DFT results

Crystal  Case  Theory  Remark  Harmonic wavenumber [cm-1]  Harmonic wavenumber with D in place of H [cm-1]
α-cristobalite SiO2(101) surface with 4.9 single silanol groups per nm²  band of the O-H stretch of hydrogen-bonded OH bonded to Al and Si (one mode per cell) at the reacting site after the step Al-O-H* + HfCl4 → Al-O-HfCl3* + HCl (earlier: AlMe3 monomer binds at O-H and loses Me as CH4, then H2O replaces the grafted group's Me with OH, releasing CH4 (twice)), 1.6 nm² surface cell  r2SCAN+rVV10  such values missed their lab check in r2SCAN+rVV10; the product may have lower forms  3128  2283